| crystal | space group | functional | cell volume per atom [Å3/atom] |
|---|---|---|---|
| zinc-blende Si0.5Ge0.5 | F-43m, #216 | optB88-vdW | 22.1 |